An O atom (bonded to 2 In, 1 Ga and 1 Zn; 3.49 Å from the defect) at interstitial H (charge +1; as a hydroxyl; nearest metals Ga at 2.4 Å, In at 2.6 Å, In at 2.8 Å, Zn at 2.9 Å and Ga at 3.1 Å) in a-InGaZnO4 cooled at a rate of 270 × 10¹² K/s was studied in DFT-r2SCAN (remark: not checked against measurements; a learned potential made the glass; without the cell's charged background, about 0.2 eV higher per unit of positive charge; with the core hole its sign may differ), where its initial-state O 1s core-level binding energy shift relative to the O average in the defect-free film equals 0.27 eV and its initial-state O 1s core-level binding energy shift relative to the same atom in the defect-free structure equals 0.12 eV.